Computed values

Crystal & Symmetry & Method & Result \\
\hline
Sc3Sb2S & #164 & DFT (r2SCAN) & magnetic moment per atom 0.00 μ_B/atom \\
YCo2Ge2 & #139 & DFT (r2SCAN) & G 74 GPa; elastic modulus 185 GPa \\
chalcopyrite BeSiAs2 & - & r2SCAN+rVV10 with the gap of HSE06, with independent particles & maximum refractive index over all polarization directions at a wavelength of 1550 nm 3.09 \\
SrGa2Sb2O7 & #155 & DFT (r2SCAN) & r2SCAN high-frequency relative permittivity 3.43 \\